compound & symmetry & system & theory & remark & result \\
\hline
Ru(0001) fully covered with fcc-site H & - & C atom (bonded to 3 H and C; one of 2 alike) of intact adsorbed 3-hexyne, adsorbed at a surface density of 0.99 × 10¹⁴ per cm² & r2SCAN on r2SCAN+rVV10 geometries & at best metastable, as a reacted form is lower; a bond of the surface opens & Bader charge on C in the ground state 0.03 e; Bader charge on C in the core-hole state, including the charge of the hole -1.10 e; adsorbate Bader electron gain in the core-hole state (overstates charge transfer) 0.43 \\
5-layer stack of BN in Ab Ca Ac Cb Bc stacking & - & stacking listed bottom to top, anions in uppercase & rev-vdW-DF2 with spin-orbit coupling & not checked against measurements & electrostatic potential offset of layer 2 relative to layer 1 (averaged over each layer's atoms, layers labelled from the bottom) -105.0 mV; electrostatic potential offset of layer 3 relative to layer 2 (averaged over each layer's atoms, layers labelled from the bottom) 1.4 mV; electrostatic potential offset of layer 4 relative to layer 3 (averaged over each layer's atoms, layers labelled from the bottom) 135.0 mV; electrostatic potential offset of layer 5 relative to layer 4 (averaged over each layer's atoms, layers labelled from the bottom) -24.3 mV \\
a-SiO$_2$ slab with 4.1 surface OH per nm² & - & bis(tert-butylimido)bis(dimethylamido)molybdenum adsorbed on a full inhibitor layer of (dimethylamino)trimethylsilane (bound by SiMe3(NMe2) + H* → SiC3H9* + C2H7N; 2.8 per nm²), less one molecule per cell,, 10 Pa gas pressure, 1.45 nm² cell & transition-state theory on optB88-vdW//r2SCAN+rVV10 & not checked against measurements; one patch of a glass that a learned potential made; the slab has a lower form; with estimated vibrations & log10(equilibrium coverage) of the molecularly adsorbed species at 250 °C, as a fraction of sites and with reactions neglected -6.6 \\
gas-phase fragmentation of precursor ion RhH(OAc)$_2$⁺ to product ion RhH(OAc)⁺ and neutral OAc & - & - & ωB97M-V//ωB97X-D3(BJ) & not checked against measurements & dissociation energy (T = 0 K) 3.05 eV \\
gaseous Mo(NtBu)(OH)⁻ & - & triplet, anion of: (tert-butylimido)(hydroxo)molybdenum & ωB97X-D3(BJ) & - & Hirshfeld charge q(Mo) -0.08 e; tert-butylimide ligand charge (Hirshfeld) -0.56 e; net Hirshfeld charge of the hydroxide ligand -0.36 e; Hirshfeld spin population on the Mo atom 2.09; Hirshfeld spin on the t-butylimido ligand -0.10; Hirshfeld ρ$_s$(OH ligand) 0.01 \\
metal-ferroelectric-metal stack of (001)-oriented P4mm PbTiO$_3$ and Pt(001) electrodes at zero bias & - & 17 cation planes thick, ending in TiO2, fcc Pt strained to fit the film, abrupt single-domain model, with Hf in place of all the outermost cations at its top interface, polarized toward the top interface & RPBE on r2SCAN+rVV10 geometries & not checked against measurements & electric field across the film thickness (negative when opposing the polarisation) 1.6 MV/cm \\
the reaction CH3CHCH2* → CH2CHCH2* + H* on Ni-terminated δ-Ni2Si(100) (axes b < a < c) & - & - & r2SCAN+rVV10//rev-vdW-DF2 & the same calculation in rev-vdW-DF2 missed its lab check & intrinsic activation energy of the surface step, from the adsorbed reactant 0.64 eV; transition-state energy referenced to the vapor-phase reactant -0.91 eV \\
4-layer WS$_2$ with AbA BaB AcA CaC stacking & - & stacking listed bottom to top, anions in uppercase & LDA & not checked against measurements & vdW gap d$_{vdW}$ between layers 1 and 2 from the bottom (atomic plane to atomic plane) 2.945 Å; vdW gap d$_{vdW}$ between layers 2 and 3 from the bottom (atomic plane to atomic plane) 2.944 Å; vdW gap d$_{vdW}$ between layers 3 and 4 from the bottom (atomic plane to atomic plane) 2.944 Å \\
reaction Sc(acac)* → Sc(CH3C(O)CHC(CH2)O)* + H* on Sc/Si-terminated ScSi(010) (axes c < a < b) & - & acac: acetylacetonate & rev-vdW-DF2 & the program warned about an electronic state; the barrier may be too low, as DFT didn't follow the whole path & d$_{TS}$(C-H), breaking bond 1.58 Å; rigid-slab imaginary frequency at the first-order saddle point, given as a positive number 1016 cm⁻¹; transition-state net Bader charge of the adsorbate -0.65 e; ZPE difference between transition state and initial state -0.16 eV \\
fluorine-passivated β-Ga$_2$O$_3$(010) with 11.6 fluorine atoms per nm² & - & reaction Ga* + F* + C2H6(g) → Ga(C2H5)* + HF(g) at a top Ga atom (originally bonded to 3 F and 2 O), 1.37 nm² supercell & rev-vdW-DF2//r2SCAN+rVV10 & not checked against measurements; the surface is metastable, as it has a lower form & reaction energy of ligand uptake 0.74 eV \\
gaseous CF3I & - & name: trifluoroiodomethane & ωB97M-V//ωB97X-D3(BJ) & - & cation relaxation energy (E$_{relaxed}$ − E$_{neutral}$ geometry) -0.28 eV \\
nitrogen incorporated in place of oxygen in an amorphous Ga-Zn-O network (Ga-to-Zn ratio of 1 to 5) & - & first shell of the O site before the defect is introduced: Ga at 1.81 Å, Zn at 1.86 and 1.92 Å & r²SCAN & a learned potential made the glass; not checked against measurements, and a related check on crystals missed; one site in one model; includes a lasting rearrangement of the glass & E(+/-) - E$_{VBM}$ 1.08 eV \\
SiC & P63mc & S on C's site at the Si core of the basal 90° Shockley partial, 4H polytype, Burgers vector 1/3⟨1-100⟩, line along ⟨11-20⟩, glide plane (0001), core structure: glide set, with the double-period reconstruction, one defect per 12.3 Å of line & HSE06 on r2SCAN geometries & the same calculation in r2SCAN missed its lab check in Si & binding energy to the dislocation (positive = attractive) at a Fermi level 0.6 eV above the VBM 1.28 eV; binding energy to the dislocation (positive = attractive) at a Fermi level 2.91 eV above the VBM 1.59 eV \\
a-InZnO (In:Zn = 1:3) & - & Zn atom (bonded to 4 O and 1 H; to 4 O without the defect; 2.14 Å from the defect) at an O vacancy holding one H (charge -1; as H on metal; the missing O was bonded to 1 In and 3 Zn; nearest metals Zn at 1.5 Å, Zn at 1.8 Å, In at 2.0 Å, Zn at 2.5 Å and Zn at 3.1 Å) & r²SCAN & such values missed their lab check; a learned potential made the glass; it may ionize in a larger cell; metals trap two of the electrons, and in HSE06 such forms are almost never as stable as charge +1 & electric quadrupole interaction constant C_Q(⁶⁷Zn) 23.8 MHz; η (EFG) 0.66 \\
CH$_3$NH$_2$(a) → CH$_2$NH$_2$(a) + H(a) on the (110) face of CsCl-prototype RuSi terminated by both Ru and Si & - & - & rev-vdW-DF2 & not checked against measurements & reaction energy at infinite separation of the adsorbed species 0.53 eV \\
gaseous CFBr & - & name: bromofluoromethylene & ωB97M-V without VV10//ωB97X-D3(BJ) & - & dipole moment 0.69 D; static electronic polarizability (α$_{xx}$ + α$_{yy}$ + α$_{zz}$)/3 5.68 Å^3 \\
amorphous oxide with a metal composition of In:Ga:Zn = 1:1:2 & - & O atom (bonded to 1 In, 1 Ga and 2 Zn; 2.55 Å from the defect) at an O vacancy (charge 0; the missing O was bonded to 1 In, 1 Ga and 2 Zn; nearest metals Zn at 1.6 Å, Zn at 1.7 Å, In at 2.1 Å, Ga at 2.9 Å and Ga at 3.7 Å) & HSE06 on r2SCAN geometries & such values missed their lab check; a learned potential made the glass; includes a lasting rearrangement of the glass; the sign means little, as η is near 1 & ¹⁷O C_Q 2.35 MHz \\
the gas-phase ion-pair formation e⁻ + Hthd → (CH3)2CC(OH)CHC(O)C(CH3)3⁺ (rearranged) + CH3⁻ + e⁻ & - & parent molecule: 2,2,6,6-tetramethyl-3,5-heptanedione (enol) & PBE0-D3(BJ)//ωB97X-D3(BJ) & not checked against measurements & thermochemical reaction threshold ΔE(0 K) 8.79 eV \\
Si in place of one Mo atom 2.3 Å below the Mo/Si-terminated tetragonal MoSi2(110) surface & - & silicon relaxes away from the ideal site & rev-vdW-DF2 & metastable, as a structure with a displaced host atom lies lower & height of the silicon atom over the uppermost atoms of the pristine surface -1.49 Å; shift of Si from its lattice site 0.81 Å; distance d(Si–Si) to the nearest Si 2.51 Å; Si–Mo nearest-neighbour distance 2.60 Å; Bader charge on Si 0.01 e; maximum displacement of the host atoms 0.61 Å \\
orthorhombic Pca2_1 Hf$_{0.5}$Zr$_{0.5}$O$_2$ with Al and Y on 6.25% and 6.25% of the cation sites and compensating V_O on 3.12% of the O sites & - & unstressed, disorder represented by a single Hf$_{14}$Zr$_{14}$Al$_2$Y$_2$O$_{62}$ quasirandom cell & HSE06 & - & mean static dielectric constant at fixed strain 28.4; ε$_{aa}$(0) at fixed strain, a being the long axis 20.2; static dielectric constant along b at fixed strain 27.2; polar-axis (c) static dielectric constant, strain-clamped 37.8 \\
the gas-phase reaction Ru(EtCp)2 + H2O → Ru(EtCp)(OH) + EtCpH & - & - & PBE0-D3(BJ) & not checked against measurements & 298 K reaction enthalpy 269.7 kJ/mol; reaction entropy ΔS$_r$ (298 K, 1 bar) 68 J/(mol K) \\
gaseous TiEtCl & - & name: chloro(ethyl)titanium & r2SCAN-D4//ωB97X-D3(BJ) & the singlet is spin-contaminated, so the true gap is probably about twice this & E(singlet) − E(triplet) 0.39 eV \\
N on O's site in amorphous In-Ga-Zn oxide (In:Ga:Zn = 10:1:1) & - & at an O site originally bonded to In at 2.11 Å, In at 2.18 Å, In at 2.20 Å, In at 2.44 Å & HSE06 (relaxed in HSE06) & a learned potential made the glass; not checked against measurements, and a related check on crystals missed; one site in one model & effective U parameter (correlation energy) -0.54 eV \\
amorphous oxide with a metal composition of In:Ga:Zn = 4:1:1 & - & In atom (bonded to 6 O at 2.12 to 2.33 Å), pristine structure from quench run 3 & r²SCAN & such values missed their lab check, which had only other elements; a learned potential made the glass & ¹¹⁵In C_Q 118 MHz; η (EFG) 0.64 \\
reaction of Rh(CH$_2$CHCH$_2$)$_3$ with HCOOH to form Rh(CH$_2$CHCH$_2$)$_2$(HCOO) and CH$_3$CHCH$_2$ in the gas phase & - & - & PBE0-D3(BJ)//ωB97X-D3(BJ) & the same calculation in ωB97M-V missed its lab check on transition metals' reaction enthalpies & ΔH$_r$(T = 298 K) -33.1 kJ/mol \\
free pair of neutral sodium and lanthanum atoms & - & ΔE = E$_{pair}$ − ΣE_atom, lowest electronic state identified & scalar-relativistic PBE0 & not checked against measurements & pair interaction energy at an interatomic distance of 0.2 Å 10772.1 eV; pair interaction energy at an interatomic distance of 0.25 Å 6637.0 eV; pair interaction energy at an interatomic distance of 0.3 Å 4406.0 eV; pair interaction energy at an interatomic distance of 0.35 Å 3039.9 eV; pair interaction energy at an interatomic distance of 0.4 Å 2136.1 eV; pair interaction energy at an interatomic distance of 0.45 Å 1540.2 eV \\
reaction Sc(Me-amd)Cp2(g) + 3 AlH3(N(CH3)3)(g) → Al3Sc(s) + 12/5 CpH(g) + 3 N(CH3)3(g) + 2 HCN(g) + 29/5 H2(g) & - & Me-amd: N,N'-dimethylacetamidinate & r2SCAN+rVV10//rev-vdW-DF2 & this method missed its lab check, putting depositions too far uphill & ΔE$_{el}$ for the reaction 7.24 eV; reaction free energy at 200 °C with each gas at 1 bar 0.74 eV; reaction free energy at 300 °C with each gas at 1 bar -0.45 eV; reaction free energy at 400 °C with each gas at 1 bar -1.64 eV \\
p(2×1)-O/Mo(110) (0.5 ML, threefold hollow) & - & surface O atom (bonded to 3 Mo, and to Si of the adsorbate; 0.3 Å above the adsorbate-free surface's top heavy atom; one of 2 alike) beside reacted Si2Cl6 (split into Cl4Si2 (on O) and 2 × Cl (on Mo)), adsorbed at a surface density of 0.89 × 10¹⁴ per cm² & RPBE ΔSCF on r2SCAN+rVV10 geometries & its lab check passed, but had no case like this; other products may be lower & O 1s BE (vs. E$_F$, one-point calibration to experiment) 531.70 eV \\
tantalum hemicarbide (Ta$_2$C) & P$\bar{3}$m1 & interstitial H (H$_\text{i}$) diffusion, tunnelling ignored, direction of most rapid transport, along the (001) planes, exposed to 1 bar of H$_2$ gas, dilute limit assumed, formation of compounds disregarded & RPBE + harmonic transition-state theory on rescaled r2SCAN geometries and vibrations & not checked against measurements & log10 P (permeability in atoms/m/s, T = 100 °C) 14.1; log10 P (permeability in atoms/m/s, T = 400 °C) 16.3; log10 P (permeability in atoms/m/s, T = 800 °C) 17.3 \\
gas-phase reaction [Lu(OMe)3]2 → 2 Lu(OMe)3 & - & - & ωB97M-V//PBE0-D3(BJ) & not checked against measurements & ΔH$_{diss}$ at 298 K 280.5 kJ/mol; Gibbs free energy change of the reaction at 298 K and 1 bar 212 kJ/mol; Gibbs free energy change of the reaction at 500 K and 1 bar 162 kJ/mol; Gibbs free energy change of the reaction at 700 K and 1 bar 113 kJ/mol \\
polar orthorhombic (Pca21) ZrO2 with Y on 12.5% of the cation sites and compensating vacancies on 3.12% of the O sites, with the dopants filling adjacent cation planes in turn, normal to the polar phase's a axis & - & stress-free, Zr28Y4O62 cell & r2SCAN+rVV10 & the polar phase is strongly distorted & mass per unit volume 5.884 g/cm³; effective polar-mode frequency 264 cm⁻¹ \\
hydrogenated amorphous silicon carbon nitride (SiCN:H) with 39 at.% H (model composition Si$_{36}$N$_{22}$C$_{28}$H$_{54}$) & - & reaction Si-N + CH3OH → Si-OCH3 + H-N of one molecule with one Si-N bond, one representative scissile bond of 1.77 Å making angles of 113° and 119° at N, first shells: 1 N and 3 C around the attacked Si, 3 Si around the leaving N & PBE0-D3(BJ) on r2SCAN+rVV10 geometries & the same calculation in r2SCAN+rVV10 missed its lab check on reaction energies; the glass is a bond-switching model & reaction energy relative to the gas-phase molecule and the pristine glass (negative = exothermic) 0.54 eV \\